First-principles data

When a Sn-for-In substitution in As₄Ba₃In₂ (C2/m) (substitution level 1/6) is calculated with DFT-PBEsol, the density of electronic states g(E) within roughly 0.4 eV on either side of the Fermi level is 0.135 states/eV per atom. We ran PBEsol+DMFT on the (100) surface of MoO₃Y (Pnma) (t_film = 5.9 Å) (remark: not the ground state; doubtful: the cell's symmetry or starting geometry may have kept it from a lower structure) and found that its max. long-lived d moment (PM state) is 0.978 μ_B and its maximum instantaneous local moment of a d shell is 1.799 μ_B. We ran DFT-HSE06 on a P-for-C substitution (next to 6 Ti) in C₅Ti₂WZr₂ (R3̄m) (substitution level 1/20) and found that its density of electronic states g(E) within roughly 0.4 eV on either side of the Fermi level is 0.188 states/eV per atom. When AlAsGa₃N₃ (Cm) is calculated with HISS, the density of electronic states g(E) within roughly 0.4 eV on either side of the Fermi level is 0.007 states/eV per atom. When the (110) surface of CaLa₃Pt₂ (Pmc2₁) (t_film = 4.3 Å) is calculated with vdW-DF-cx, the vacuum work function is 1.74 eV. We ran DFT-PBEsol on NbTa₄Te₄ (I4/m) and found that its elastic Debye temperature θD is 226.3 K. We ran DFT (LDA) on La3Ni2Si3 (Cmcm) and found that its density of electronic states g(E) within roughly 0.4 eV on either side of the Fermi level is 0.741 states/eV per atom. When the (100) surface of BiAlO3 (Pnma) (8.1 Å film) is calculated with DFT-PBEsol, the E_vac − E_CBM is 3.19 eV. We ran SevenNet-l3i5+D3(BJ) (machine-learned potential) on Cs substituting for Rb in Rb2HgSnTe4 (I-42m) (1 in 8) and found that its substitution energy is 0.04 eV. We ran DFT-r2SCAN on the (110) surface of CGaV₃ (Cmcm) (t_film = 11.3 Å) and found that its vacuum work function is 3.68 eV. When a neutral Hf monovacancy (next to 6 N) in BHf₄N₃ (Pm3̄m) (32-atom supercell, elemental reference states) is calculated with DFT-r2SCAN, the formation energy E_f is 2.37 eV. When a neutral Fe-on-P antisite in Fe₅GaP (P4/mmm) (28-atom supercell, elemental reference states) is calculated with DFT (LDA) (remark: doubtful: it includes the strain energy of another functional's geometry), the formation energy E_f is 3.29 eV. When N substituting for O (site 2 of 3) in BaWO4 (P21/m) (1 in 16) is calculated with DFT-r2SCAN, the total spin magnetic moment of the cell is 0.999 μ_B and the largest atomic spin magnetic moment is 0.505 μ_B. We ran DFT-r2SCAN on HgSbAs (P3m1) and found that its volume per atom is 27.4 Å³ per atom. We ran optB88-vdW on a Sb-for-Al substitution in CsCl-type AlRh (substitution level 1/16) and found that its density of electronic states g(E) within roughly 0.4 eV on either side of the Fermi level is 0.478 states/eV per atom. When the (0001) surface of AuPt₃Sb₈ (R3̄) (t_film = 7.5 Å) is calculated with DFT-PBEsol, the specific surface energy is 1.24 J m⁻².